DFT results

Calculations on wurtzite GaN with Sc on 33.3% of the cation sites, with the dopants filling adjacent basal planes in turn (stress-free, Ga32Sc16N48 cell) with LDA (remark: not checked against measurements) yield a static dielectric tensor component ε$_{11}$ = ε$_{22}$ at constant strain (3 ∥ c) of 11.20 and a static relative permittivity ε$_{r}$ along c at constant strain of 12.25. Calculations on wurtzite ZnO containing 50 at.% magnesium relative to total cations ((0001) film, biaxial strain ε = -2%, one quasi-random cation arrangement in a Zn$_{24}$Mg$_{24}$O$_{48}$ cell) with LDA (remark: not checked against measurements) yield a static dielectric tensor component ε$_{11}$ = ε$_{22}$ at constant strain (3 ∥ c) of 6.77 and a static relative permittivity ε$_{r}$ along c at constant strain of 7.46.